DFT results

formula & symmetry & case & method & ΔE$_{sub}$ [eV] \\
\hline
TiMnCoSn & F-43m & Fe substituting for Mn, 1 in 8 & MACE-MPA-0 (machine-learned potential) & -0.12 \\